Formula & Space group & System & Theory & Remark & Result \\
\hline
Si$_4$Ge$_2$CSn & P3m1, trigonal & - & MACE-MPA-0 (machine-learned potential) & doubtful: the cell and its end members may not have kept one structure & energy of mixing ΔE$_{mix}$ (reference states: Si$_4$Ge$_3$Sn and Si$_4$C$_3$Sn, both in space group P3m1) 113.8 meV atom⁻¹ \\
Cd2STe & R3m & (11-20) surface, 8.9 Å film & PBE0@PBE & - & ionisation energy 6.43 eV \\
chalcopyrite-type NaPN$_2$ (110) surface & - & film thickness 8.8 Å & r2SCAN meta-GGA & doubtful: it includes the strain energy of another functional's geometry & surface formation energy 1.56 J m⁻² \\
ZrSSe & P3m1, trigonal & atomically thin sheet, 2-layer & PBE+D3(BJ) & doubtful & electron affinity 5.26 eV \\
Si$_7$C & P$\bar{4}$3m, cubic & B$_{C}$, 1 of 4 replaced & GFN1-xTB (tight binding) & - & average DOS within approximately ±0.4 eV of the Fermi level 0.238 states/eV per atom \\
Sc4AlN5 & C2/m & neutral N vacancy (next to 1 Al and 5 Sc), 30-atom cell, from the pure elements & PET-OMat-S (machine-learned potential) & - & defect formation energy 3.48 eV \\
Sc$_2$Ge$_2$S$_5$ & P$\bar{3}$m1, trigonal & atomically thin sheet, layer count 1 & r²SCAN+rVV10 & - & formation energy from the elements -1.27 eV per atom \\
Ba$_2$HfPbO$_6$ & P4/mmm, tetragonal & - & SevenNet-l3i5+D3(BJ) (machine-learned potential) & - & volume per atom 15.3 A^3/atom \\